First-principles data

amorphous SiO₂ with 4.1 OH/nm², inhibitor layer of pinacolborane (bound by HBpin + H* → BC6H12O2* + H2), 1.45 nm² cell by HSE06-D3(BJ)//r²SCAN+rVV10 (remark: r2SCAN+rVV10 missed its lab check on layers' densities and losses; one patch of a glass that a learned potential made; sensitive to the site; the slab has a lower form; this layer may not form) => saturated surface coverage, with filling stopped when sites run out or the energy gain per further molecule is more than 1.0 eV below that of the first 2.8 molecules per nm²
bulk GaF₃ crystal (space group R-3c), etch reaction GaF3(s) + 3 Hhfac(g) → Ga(hfac)3(g) + 3 HF(g) by r²SCAN+rVV10 => overall reaction energy per removed atom 1.33 eV
beta-molybdenum(III) chloride by optB88-vdW//rev-vdW-DF2 (remark: not checked against measurements; open d shells are described poorly without a U) => free energy of formation at 200 °C from solid molybdenum and Cl₂ gas at 1 bar, with harmonic phonons -0.835 eV per atom, free energy of formation at 300 °C from solid molybdenum and Cl₂ gas at 1 bar, with harmonic phonons -0.774 eV per atom, free energy of formation at 400 °C from solid molybdenum and Cl₂ gas at 1 bar, with harmonic phonons -0.714 eV per atom
Re(0001) at a terrace loading of 3.8 F/nm², etch step *ReF + *F → ReF2(g) (the Re is an adatom, and takes F from the terrace), 1.05 nm² cell by transition-state theory on r²SCAN+rVV10 (remark: not checked against measurements; the products lie above the transition state) => log10 of the first-order rate constant k (s⁻¹) for crossing the barrier at 25 °C 1.6, log10 of the first-order rate constant k (s⁻¹) for crossing the barrier at 250 °C 6.5, log10 of the first-order rate constant k (s⁻¹) for crossing the barrier at 600 °C 9.1
Si(100)-(2×1), with one H on each dimer atom, etch step (*Si)SiF3 + HF(g) + NH3(g) → *SiH + NH3(g) + SiF4(g) (HF breaking the last Si-Si back bond, with NH3 as the proton's relay; once the site has reacted with 2 HF), 1.18 nm² cell by r²SCAN+rVV10 => zero-point correction to the activation barrier (from an intermediate) 0.00 eV, zero-point contribution to the energy of the transition state above the separated reactants 0.24 eV, zero-point correction to the joint adsorption energy of both molecules before they react 0.16 eV, zero-point energy correction to the reaction energy, from separated reactants to separated products 0.02 eV
gaseous AlH(OH2), name: aquahydridoaluminium by ωB97M-V//ωB97X-D3(BJ) (remark: a structure keeps a stray imaginary mode) => Al 3s contribution to the hole orbital after ionisation without geometry relaxation 39 %, Al 3p contribution to the hole orbital after ionisation without geometry relaxation 36 %, H 1s contribution to the hole orbital after ionisation without geometry relaxation 20 %, fraction of the vertically ionized orbital outside the occupied free-atom shells 5 %, r_rms of the orbital vacated on vertical ionisation 1.8 Å
clean c-TaN(100) with a distorted structure, Si atom (bonded to N and 3 C; one of 2 alike) of intact adsorbed SiMe3(NHSiMe3), coverage 0.65 per nm² by r²SCAN ΔSCF on r²SCAN+rVV10 geometries (remark: not checked against measurements; the thin slab distorts; the surface is metastable, as it has a lower form; the slab is probably too thin, so it may be 0.4 eV off; at best metastable, as a reacted form is lower) => initial-state part of the Si 2p3/2 shift (relative to Si bonded to N and 3 C in gaseous SiMe3(NHSiMe3), after adding the adsorbate-free surface's work function) 1.59 eV
amorphous Al₂O₃ with 7.2 OH/nm², reaction Mo(C6H6)2 → Mo(C6H6)* + C6H6, 1.11 nm² cell by HSE06-D3(BJ)//r²SCAN+rVV10 (remark: r2SCAN+rVV10 missed its lab check on barriers; a higher saddle may lie on the way; a lower path may exist; a structure isn't fully relaxed; one patch of a glass that a learned potential made; the slab has a lower form) => E_TS − E(separated reactants) 0.81 eV
Hf(OtBu)4 adsorbed on bare Cu2O(111), coverage 0.81 per nm², intact by ωB97M-V//r²SCAN+rVV10 (remark: not checked against measurements) => adsorbate binding energy E_b (more negative = stronger binding) -3.98 eV
gas-phase reaction Sc(NMe2)3 → ScH(NMe2)2 + MeN=CH2 by PBE0-D3(BJ) => magnitude of the imaginary frequency at the transition state 234 cm-1, TS C-H bond distance (cleaving bond) 2.143 Å, TS Sc-N bond distance (cleaving bond) 2.239 Å, forming Sc-H bond length in the transition state 1.931 Å
the Ru-rich antiphase boundary on (2 1 0) with displacement vector 1/2[1 -1 1] in CsCl-type RuAl by r²SCAN + Landauer transport (remark: this method missed its lab check on pure metals' clean boundaries) => RA 1.91 fΩ m², R̄ 71.9 %, Landauer conductance per unit cross-sectional area 0.3762 ×10¹⁵ S/m²
CH₃CH₂CHC/CoSi₂(110) with mixed Co/Si termination by rev-vdW-DF2 => minimum bond length from adsorbed-species carbon to surface silicon 1.89 Å, maximum C–C bond distance in the adsorbate 1.54 Å
Pca2₁ ZrO₂ with 12.5% Ce on the cation sites, (111) film at 0% biaxial strain, one quasi-random Zr28Ce4O64 cell, single domain, axis 1 the long one and 3 along the polarization as counted from fluorite by r²SCAN+rVV10 (remark: not checked against measurements) => stress-form piezoelectric constant (e33) -1.75 C/m², stress-form piezoelectric constant (e31) -1.47 C/m², stress-form piezoelectric constant (e32) -1.76 C/m², stress-form piezoelectric constant (e15) -0.16 C/m², stress-form piezoelectric constant (e24) 0.74 C/m²
tungsten hemiboride (space group #140), r2SCAN structure by LAK (remark: the lattice has imaginary phonons at 295 K in one or more functionals) => average Fermi velocity 6.72 ×10⁵ m/s
bare W(110) slab, surface W atom (bonded to 2 H and 10 W, and to C of the adsorbate; level with the adsorbate-free surface's top heavy atom) beside reacted Hf(NMe2)4 (split into C8H23HfN4 (on W) and H (on W)), coverage 0.88 per nm² by RPBE ΔSCF on r²SCAN+rVV10 geometries (remark: its lab check passed, but had no case like this; other products may be lower) => W 4f7/2 core-level binding energy relative to E_F (calibrated against one experimental peak) 31.31 eV, W 4f7/2 relative binding energy (substrate line set to zero) -0.08 eV
reaction of ZrCl₄ with H₂O₂ to form Zr(OOH)Cl₃ and HCl in the gas phase by r²SCAN-D4//ωB97X-D3(BJ) (remark: the same calculation in ωB97M-V missed its lab check on activation energies; the saddle lies below the separated products) => enthalpy of the singlet transition state relative to the separated reactants at 298 K -18.1 kJ mol⁻¹